OH-terminated amorphous Al2O3 (7.2 OH nm⁻²), reaction [CH3O3S]* + MoCl5 → Cl* + [CH3O3S]MoCl4 at a full inhibitor layer of methanesulfonic acid (bound by MeSO3H + OH* → CH3SO3* + H2O; 3.6 per nm²), surface cell area 1.11 nm² by r2SCAN+rVV10 (remark: not checked against measurements; from a constrained structure, not a true saddle; one patch of a glass that a learned potential made; the slab has a lower form; the true top may be higher) => apparent barrier (transition state vs. separated reactants) 0.18 eV, barrier height measured from the adsorbed state 1.33 eV
amorphous Si3N4 with 4.3 NH2 and 4.3 NH per nm², reaction [C4H7O2]* + MoCl5 → Cl* + [C4H7O2]MoCl4 at a full inhibitor layer of butanoic acid (bound by nPrCOOH + NH2* → C4H7O2* + NH3; 4.3 per nm²), 1.16 nm² cell by rev-vdW-DF2//r2SCAN+rVV10 (remark: not checked against measurements; a structure isn't fully relaxed; from a constrained structure, not a true saddle; its edge-sharing tetrahedra may be unusually reactive; one patch of a glass that a learned potential made; other bonds change too; the slab has a lower form) => apparent barrier (transition state vs. separated reactants) 3.66 eV
OH-terminated amorphous SiO2 (4.1 OH nm⁻²), reaction O-H* + HfCp(NMe2)3 → O-Hf(C5H5)(NMe2)2* + HNMe2 (HfCp(NMe2)3 = (cyclopentadienyl)tris(dimethylamido)hafnium) at a full inhibitor layer of butanoic acid (bound by nPrCOOH + OH* → C4H7O2* + H2O; 3.4 per nm²), less one molecule per cell,, surface cell area 1.45 nm² by HSE06-D3(BJ)//r2SCAN+rVV10 (remark: not checked against measurements; from a constrained structure, not a true saddle; one patch of a glass that a learned potential made; the slab has a lower form) => apparent barrier (transition state vs. separated reactants) -1.44 eV, ΔETS, inhibited minus uninhibited surface, each at its best site 0.23 eV
OH-terminated amorphous HfO2 (6.7 OH nm⁻²), reaction O-H* + HfI4 → O-HfI3* + HI at a full inhibitor layer of ethanol (bound by EtOH + OH* → C2H5O* + H2O; 5.9 per nm²), surface cell area 1.19 nm² by rev-vdW-DF2//r2SCAN+rVV10 (remark: not checked against measurements; a lower path may exist; an unconfirmed saddle; one patch of a glass that a learned potential made) => apparent barrier (transition state vs. separated reactants) 0.53 eV, barrier height measured from the adsorbed state 1.13 eV, ΔETS, inhibited minus uninhibited surface, each at its best site 2.26 eV
clean tungsten (110) surface, reaction Hf(NMe2)4 → Hf(NMe2)3* + NMe2* (Hf(NMe2)4 = tetrakis(dimethylamido)hafnium) at a full inhibitor layer of butanethiol (bound by BuSH → C4H9* + S* + ½ H2; 2.7 per nm²), surface cell area 1.48 nm² by optB88-vdW//r2SCAN+rVV10 (remark: not checked against measurements; the inhibitors move aside, over an unknown barrier) => apparent barrier (transition state vs. separated reactants) 0.31 eV, barrier height measured from the adsorbed state 1.41 eV, ΔETS, inhibited minus uninhibited surface, each at its best site 3.28 eV, energy of the adsorbed products relative to the separated reactants -0.95 eV
clean ruthenium (0001) surface, reaction Ru(C6H6)(chd) → C12H13Ru* + H* (by C-H scission; Ru(C6H6)(chd) = (benzene)(1,3-cyclohexadiene)ruthenium) at a full inhibitor layer of bis(dimethylamino)dimethylsilane (bound by SiMe2(NMe2)2 → SiC6H17N2* + ½ H2; 1.9 per nm²), surface cell area 1.57 nm² by optB88-vdW//r2SCAN+rVV10 (remark: not checked against measurements; an unconfirmed saddle; the inhibitors move aside, over an unknown barrier) => apparent barrier (transition state vs. separated reactants) 0.35 eV, barrier height measured from the adsorbed state 1.25 eV, ΔETS, inhibited minus uninhibited surface, each at its best site 2.81 eV
clean molybdenum (110) surface, reaction Mo(PhEt)2 → Mo(PhEt)* + PhEt* (Mo(PhEt)2 = bis(ethylbenzene)molybdenum) at a full inhibitor layer of butanethiol (bound by BuSH → C4H9S* + ½ H2; 5.9 per nm²), less one molecule per cell,, surface cell area 1.54 nm² by optB88-vdW//r2SCAN+rVV10 (remark: not checked against measurements; a structure isn't fully relaxed; from a constrained structure, not a true saddle; the inhibitors move aside, over an unknown barrier) => apparent barrier (transition state vs. separated reactants) 8.02 eV, ΔETS, inhibited minus uninhibited surface, each at its best site 10.95 eV
pristine TiN(100), reaction RuO4 → RuO3* + O* at a full inhibitor layer of 1,2,4-triazole (bound by triazole → C2H2N3* + ½ H2; 5.6 per nm²), less one molecule per cell,, surface cell area 1.78 nm² by rev-vdW-DF2//r2SCAN+rVV10 (remark: not checked against measurements; from a constrained structure, not a true saddle) => apparent barrier (transition state vs. separated reactants) -3.73 eV, barrier height measured from the adsorbed state 0.58 eV, ΔETS, inhibited minus uninhibited surface, each at its best site 1.88 eV
clean copper (111) surface, reaction Ru(tmm)(CO)3 → Ru(tmm)(CO)2* + CO* (Ru(tmm)(CO)3 = tricarbonyl(trimethylenemethane)ruthenium) at a full inhibitor layer of 1-octanethiol (bound by OctSH → C8H17S* + ½ H2; 6.1 per nm²), surface cell area 1.48 nm² by optB88-vdW//r2SCAN+rVV10 (remark: not checked against measurements; a surface atom is drawn up, over an unknown barrier; an inhibitor lifts off the surface, over an unknown barrier; from a constrained structure, not a true saddle; includes a rearrangement of the surface; the inhibitors move aside, over an unknown barrier) => apparent barrier (transition state vs. separated reactants) 4.50 eV, barrier height measured from the adsorbed state 4.96 eV, ΔETS, inhibited minus uninhibited surface, each at its best site 4.54 eV